First-principles data

Within r2SCAN, W3Fe5 (P4/mmm) is found to have a cell length a of 2.991 Å, a c-axis lattice parameter of 11.71 Å, a theoretical density of 13.17 g/cm³, a mean nearest-neighbour distance of 2.548 Å, a shortest center-to-vertex distance in the W coordination polyhedron of 2.588 Å and a longest center-to-vertex distance in the W coordination polyhedron of 3.046 Å.